Calculated properties

Q: What does PW91 give for orthorhombic TiMo3N2 (Imm2)?
A: The calculated Eg is 0.00 eV.

Q: What does HSE06@PBE give for monoclinic ordered InP0.5As0.5 (Cm)?
A: The calculated Eg is 0.80 eV.

Q: What does PW91 give for wurtzite InSb (10-10) (15.9 Å thick film)?
A: The calculated Eg is 0.45 eV.
Measurements on bulk InSb (sphalerite, F-43m) find a band gap of 0.17 eV (300 K, direct).

Task: estimate the rev-vdW-DF2 result for rock-salt PbTe (001) (16.1 Å thick film).
Answer: calculated Eg 0.77 eV
In the lab, bulk PbTe (rock salt, Fm-3m) shows a band gap of 0.31 eV (300 K).